Calculated properties

- clean Al(100) + 12.6 F/nm², recoil ejection of Al from the surface, kick along the outward normal to the Al atom, which has 6 Al-F and 2 Al-Al bonds to the surface and lies 1.16 Å below the highest atom, 1.27 nm² cell at 0 K: r2SCAN average Al-F bond length to the surface before the kick 1.82 Å, mean length of the Al-Al bonds anchoring it to the surface, before the kick 2.82 Å, Bader charge on the kicked Al atom before the kick 2.56 e, pre-recoil average Bader net charge of the aluminum atoms bonded to it 2.56 e, pre-recoil average Bader net charge of the fluorine atoms bonded to it -0.89 e